Computed values

* 3C-GaP, Au interstitial defect (Au_i), most stable configuration on the diffusion path: DFT-r2SCAN (remark: a rival form or path lies close; not checked against measurements) lowest principal value of the elastic dipole (positive if it expands the crystal) (charge +1, Fermi level at the valence band top) 10.2 eV, middle principal value of the elastic dipole (positive if it expands the crystal) (charge +1, Fermi level at the valence band top) 10.9 eV, highest principal value of the elastic dipole (positive if it expands the crystal) (charge +1, Fermi level at the valence band top) 18.9 eV
* 4H-SiC [P63mc], S on C's site next to Ti on Si's site, 4H polytype, charge +2, on the C site with 4 Si at 1.89 Å and the Si site with 4 C at 1.88 to 1.89 Å, atom: C with 3 Si at 1.85 to 1.89 Å and 1 Ti at 1.97 Å, 2.0 Å from the defect: PBEsol ΔSCF on r²SCAN geometries (remark: such values missed their lab check) core-level C 1s binding-energy shift (relative to the same site in the perfect crystal) 0.27 eV, core-level C 1s binding-energy shift (relative to the mean over C's sites in the perfect crystal) 0.24 eV